[LDA] Zn2SSe in P-4m2, under -1% of biaxial strain in the (001) plane: calculated width of the largest electronic gap close to E_F = 1.232 eV, calculated ε(lowest unoccupied) − ε(highest occupied) = 1.232 eV
[PBEsol0] FeMg3S8 in R-3, N substituting for S (next to 1 S), 12.5% N (remark: doubtful: the run may have ended in a false, metastable or unconverged electronic or spin state): calculated width of the largest electronic gap close to E_F = 1.708 eV, calculated ε(lowest unoccupied) − ε(highest occupied) = 0.000 eV, M_tot per cell = 0.407 Bohr magnetons, maximum spin magnetic moment on a single atom = 0.253 Bohr magnetons